PBEsol+DMFT gives MnWTa2 in P4/mmm a maximum long-time d-shell magnetic moment in the paramagnetic phase of 0.158 μ_B, a maximum instantaneous local moment of a d shell of 1.848 μ_B and a quasiparticle mass renormalisation of 1.117. PBEsol+DMFT gives Nb7BaO9 in P4/mmm a maximum long-time d-shell magnetic moment in the paramagnetic phase of 0.116 μ_B and a maximum instantaneous local moment of a d shell of 1.579 μ_B. PBEsol+DMFT predicts that the (001) surface of CsTiTe2 in C2/c (11.8 Å film) has a maximum long-time d-shell magnetic moment in the paramagnetic phase of 1.304 μ_B and a maximum instantaneous local moment of a d shell of 1.866 μ_B. PBEsol+DMFT predicts that O substituting for C in Mo2C in Pbcn (1 in 8) has a maximum long-time d-shell magnetic moment in the paramagnetic phase of 0.109 μ_B and a maximum instantaneous local moment of a d shell of 1.763 μ_B. PBEsol+DMFT gives a vanadium dopant on a tungsten site in alpha-WP2 (1 in 12) a maximum long-time d-shell magnetic moment in the paramagnetic phase of 0.248 μ_B and a maximum instantaneous local moment of a d shell of 1.808 μ_B. PBEsol+DMFT gives a zirconium dopant on a scandium site in Rh2MnSc in P4/mmm (1 in 8) a maximum long-time d-shell magnetic moment in the paramagnetic phase of 3.961 μ_B and a maximum instantaneous local moment of a d shell of 4.064 μ_B. PBEsol+DMFT predicts that SbFeO2F2 in C2/c has a maximum long-time d-shell magnetic moment in the paramagnetic phase of 4.787 μ_B and a maximum instantaneous local moment of a d shell of 4.807 μ_B. PBEsol+DMFT gives HfMnIr2Co2Al2 in P-4m2 a maximum long-time d-shell magnetic moment in the paramagnetic phase of 3.503 μ_B and a maximum instantaneous local moment of a d shell of 3.675 μ_B.